Calculated properties

Task: estimate the r²SCAN+rVV10//rev-vdW-DF2 result for the elementary step N₂O* → NO* + N* on O-covered Rh(111) with 9.9 preadsorbed O atoms per nm² (1.01 nm² of surface per periodic cell) (remark: the same calculation in rev-vdW-DF2 missed its lab check on clean surfaces' barriers; the barrier may be far too high, as the path may not begin at the reactant's lowest pose; the layer rearranges into a higher form than its reference, and a lower one may exist; the search may have missed a lower arrangement of the layer; the saddle is mainly another motion than the bond's breaking; the slab's lower magnetic state isn't used).
Answer: activation energy from the adsorbed reactant 1.54 eV and transition-state energy referenced to the vapor-phase reactant 1.24 eV

Task: estimate the RPBE//rev-vdW-DF2 result for AlH₂(ads) → AlH(ads) + H(ads) on Al-terminated Ni₂Al₃(101̄1).
Answer: activation energy from the adsorbed reactant 0.14 eV

Task: estimate the RPBE//rev-vdW-DF2 result for the reaction Pt(CH2)(CH3)2(Cp)* → Pt(CH3)2(Cp)* + CH2* on Pt(111) (remark: an adsorbate's ring lies on the surface, and has nearly left its metal).
Answer: activation energy from the adsorbed reactant 0.33 eV

Task: estimate the optB88-vdW//rev-vdW-DF2 result for CH₃CH(CH₃)OH* → CH₃CH(CH₂)OH* + H* over Mo(110) carrying 1.1 PhMe/nm² (1.75 nm² of surface per periodic cell) (remark: the same calculation in rev-vdW-DF2 missed its lab check on clean surfaces' barriers).
Answer: activation energy from the adsorbed reactant 0.83 eV